First-principles data

With r²SCAN, we obtain for Hf9Hg5C8 (hafnium mercury carbide) (P-3m1) (face: (0 1 5)) an A({015})/A_total from the Wulff construction of 38 %.